DFT results

At the r²SCAN level, ScCuAl2 (Cmcm, No. 63) shows a width of the hyperbolic frequency range of 0.00 eV and a ⟨ε2^inter⟩ (800–2500 nm) of 35.